Simulation summary

DFT-PBEsol gives Pb3ZrSn2O9 (space group Pmm2) (+0.5% biaxial strain in the (001) plane) a strain energy of 0.526 meV/atom and an average in-plane stress (σxx + σyy)/2 (tensile > 0) of 1.238 GPa.
PET-OMAD-S (machine-learned potential) gives Y5Si3 (space group P63/mcm) (-1.5% uniaxial strain along [0001], other dimensions held) a strain energy of 1.821 meV/atom and a uniaxial stress (+ tensile, − compressive) of -1.633 GPa.
MACE-MPA-0+D3(BJ) (machine-learned potential) predicts that MgH2MoO5 (space group P-1, no. 2) (uniaxial ε_[001] = +2%, ε⊥ = 0) has a strain energy of 1.675 meV/atom and a uniaxial stress (+ tensile, − compressive) of 2.126 GPa.
PET-MAD-S 1.6 (machine-learned potential) gives Sn4InAu3 (space group P-3m1, no. 164) (-2.25% biaxial strain parallel to (11-20)) a strain energy of 4.558 meV/atom and an average in-plane stress (σxx + σyy)/2 (tensile > 0) of -1.411 GPa.
MACE-MPA-0 (machine-learned potential) predicts that CdZnMn4O8 (space group F222) (+3% biaxial strain in the (001) plane) (remark: doubtful) has a strain energy of 11.31 meV/atom and an average in-plane stress (σxx + σyy)/2 (tensile > 0) of 4.845 GPa.
SevenNet-0 (machine-learned potential) predicts that MnSiO4 (space group Cmmm, no. 65) (+0.5% biaxial strain parallel to (001)) has a strain energy of 0.542 meV/atom and an average in-plane stress (σxx + σyy)/2 (tensile > 0) of 1.937 GPa.
DFT-PBE predicts that PbHgO3 (space group R32, no. 155) (+2% biaxial strain parallel to (0001)) has a strain energy of 7.095 meV/atom and an average in-plane stress (σxx + σyy)/2 (tensile > 0) of 3.863 GPa.
DFT-PBE predicts that AlInAsSb (space group Pmm2, no. 25) (+1% biaxial strain parallel to (001)) has a strain energy of 1.171 meV/atom and an average in-plane stress (σxx + σyy)/2 (tensile > 0) of 0.729 GPa.
DFT-PBEsol predicts that 4H-ZnS (shear strain of +4.5% between the [11-20] and [1-100] directions) has a strain energy of 4.090 meV/atom and a shearing stress of 1.513 GPa.
DFT-PBE gives SrPSe3 (space group P21/c, no. 14) ((001) plane strained biaxially by +1.5%, remaining dimensions unchanged) a strain energy of 1.401 meV/atom and an average in-plane stress (σxx + σyy)/2 (tensile > 0) of 0.763 GPa.
PET-OMAD-S (machine-learned potential) gives ordered Ge0.1Si0.9 (space group Imm2, no. 44) (shear strain of +2.25% between the [100] and [001] directions) a strain energy of 2.098 meV/atom and a shearing stress of 1.421 GPa.
MACE-MPA-0 (machine-learned potential) predicts that VNaKF6 (space group F-43m, no. 216) (-2% biaxial strain parallel to (001)) has a strain energy of 2.715 meV/atom and an average in-plane stress (σxx + σyy)/2 (tensile > 0) of -1.360 GPa.
PET-OMat-S+D3(BJ) (machine-learned potential) gives low quartz (SiO2) (+2% biaxial strain parallel to (0001)) a strain energy of 2.915 meV/atom and an average in-plane stress (σxx + σyy)/2 (tensile > 0) of 1.825 GPa.
SevenNet-l3i5 (machine-learned potential) predicts that Ru2NiAl3 (space group Cmmm) (-1.5% biaxial strain in the (001) plane) has a strain energy of 5.161 meV/atom and an average in-plane stress (σxx + σyy)/2 (tensile > 0) of -4.121 GPa.
DFT (LDA) gives MnP-type NiSi (-1% biaxial strain parallel to (001)) (remark: doubtful) a strain energy of 2.580 meV/atom.
PBE+D3(BJ) gives Ga2InSb3 (space group Imm2, no. 44) (+2% biaxial strain parallel to (001)) a strain energy of 5.008 meV/atom and an average in-plane stress (σxx + σyy)/2 (tensile > 0) of 1.279 GPa.
WC gives rock-salt SnTe (+1% biaxial strain parallel to (001)) a strain energy of 2.720 meV/atom and an average in-plane stress (σxx + σyy)/2 (tensile > 0) of 1.308 GPa.
PET-MAD-S 1.6 (machine-learned potential) predicts that SnZnCdO4 (space group Imma, no. 74) (+0.8% biaxial strain parallel to (010)) has a strain energy of 1.157 meV/atom and an average in-plane stress (σxx + σyy)/2 (tensile > 0) of 1.800 GPa.
CHGNet 0.3.0 (machine-learned potential) gives Zn3CdS2Te2 (space group P-4m2, no. 115) (-1.6% biaxial strain parallel to (001)) (remark: doubtful: it relaxed to a cell whose proportions differ from the given one's by over 8%) a strain energy of 1.484 meV/atom and an average in-plane stress (σxx + σyy)/2 (tensile > 0) of -0.540 GPa.
PBE+D3 gives PbZn3Se2Te2 (space group Cm) (-2.4% biaxial strain in the (010) plane) a strain energy of 4.492 meV/atom and an average in-plane stress (σxx + σyy)/2 (tensile > 0) of -1.020 GPa.
PET-OMat-S (machine-learned potential) gives ordered W0.5Mo0.5Al5 (space group P312, no. 149) (shear strain of +6.75% between the [11-20] and [1-100] directions) a strain energy of 19.24 meV/atom and a shearing stress of 5.393 GPa.
MACE-MPA-0 (machine-learned potential) predicts that TiZr2HfO8 (space group I-4, no. 82) (-1% uniaxial deformation along [110]) has a strain energy of -0.414 meV/atom and a uniaxial stress (+ tensile, − compressive) of 1.023 GPa.
MACE-MPA-0 (machine-learned potential) gives Li2MnCl4 (space group Fmmm) (+3% biaxial strain in the (001) plane, other dimensions held) a strain energy of 8.287 meV/atom and an average in-plane stress (σxx + σyy)/2 (tensile > 0) of 1.938 GPa.
PET-OMAD-S (machine-learned potential) gives In6P2As3Sb (space group P3m1) (+2% biaxial strain in the (0001) plane) a strain energy of 4.472 meV/atom and an average in-plane stress (σxx + σyy)/2 (tensile > 0) of 1.538 GPa.
MACE-MPA-0 (machine-learned potential) predicts that MnCoPdNi (space group Pmm2) (+0.75% biaxial strain in the (100) plane) has a strain energy of 1.448 meV/atom and an average in-plane stress (σxx + σyy)/2 (tensile > 0) of 2.391 GPa.
PET-OMAD-S+D3(BJ) (machine-learned potential) predicts that hexagonal GaN (+0.8% biaxial strain parallel to (10-10)) has a strain energy of 1.680 meV/atom and an average in-plane stress (σxx + σyy)/2 (tensile > 0) of 2.962 GPa.
PET-OMAD-S (machine-learned potential) predicts that Nb2PbO6 (space group R3, no. 146) (+1.5% biaxial strain parallel to (0001)) has a strain energy of 3.663 meV/atom and an average in-plane stress (σxx + σyy)/2 (tensile > 0) of 2.763 GPa.
SevenNet-0 (machine-learned potential) predicts that Sc3TiN4 (space group Pm-3m) (+2% uniaxial strain along [111]) has a strain energy of 3.390 meV/atom and a uniaxial stress (+ tensile, − compressive) of 5.107 GPa.
MACE-MPA-0 (machine-learned potential) predicts that ordered HgS0.5Se0.5 (space group P3m1, no. 156) (+1.2% biaxial strain parallel to (0001)) has a strain energy of 1.857 meV/atom and an average in-plane stress (σxx + σyy)/2 (tensile > 0) of 0.851 GPa.
DFT-PBE predicts that Nb4AsP3 (space group C2) (-2% uniaxial strain along [010]) has a strain energy of 4.326 meV/atom and a uniaxial stress (+ tensile, − compressive) of -4.107 GPa.
GFN1-xTB (tight binding) predicts that ordered Sn0.25Ge0.75 (space group R3m, no. 160) (shear strain of +4.5% between the [0001] and [1-100] directions) has a strain energy of 4.157 meV/atom and a shearing stress of 1.057 GPa.
CHGNet 0.3.0 (machine-learned potential) predicts that ordered Ga0.5Al0.5N (space group P3m1, no. 156) ((0001) plane strained biaxially by +1%, remaining dimensions unchanged) has a strain energy of 2.847 meV/atom and an average in-plane stress (σxx + σyy)/2 (tensile > 0) of 3.931 GPa.